r²SCAN+SOC gives the (001) surface of TiSe2 (space group Fd-3m) (10.0 Å film) an electron affinity (EA) of 5.56 eV.

PET-OMat-S (machine-learned potential) predicts that Nb4AuAlC2 (space group P-6m2) has a lowest optical-branch frequency at the BZ center (negative for an imaginary mode) of 65.00 cm-1.